substitutional Al on an Ga site with added H near the amorphous HfO2/amorphous InGa3Zn2O8 interface, 1.1 Å into the a-InGa3Zn2O8 from interface 1 by HSE (remark: one site in one model; shallow levels aren't counted) => charge state stable throughout the band gap of amorphous InGa3Zn2O8 1 e
defect complex of an oxygen vacancy and an added hydrogen atom near the a-Al2O3/a-InGa3Zn2O8 heterointerface, 1.1 Å into the a-InGa3Zn2O8 from interface 1 by HISS (remark: one site in one model; shallow levels aren't counted; the passivant doesn't stay bonded at the defect; includes a wider rearrangement of the stack) => charge state stable throughout the band gap of amorphous InGa3Zn2O8 3 e